Calculated properties

When Ce1 Cl12 Cs2 Mg3 in R-3m, No. 166 is calculated with r2SCAN with spin–orbit coupling, the r2SCAN gap with SOC is 0.88 eV.